DFT results

We ran r2SCAN+U fit to orders on MnPt3O4 [Cmmm] (transition: Néel) and found that its Curie-Weiss temperature by the fit to orders is -88 K. When Ni6Cd2B [Fm-3m] is calculated with DFT-PBEsol, the density is 9.32 g/cm³ and the states at Fermi level is 0.76 per eV per atom. When KZnBe3F9 [P-6c2] is calculated with r2SCAN0, the formation energy is -3.38 eV per atom. We ran r2SCAN+rVV10 on iron(III) iodide [C2/m] and found that its density is 4.34 g/cm³ and its cohesive energy is 2.59 eV/atom.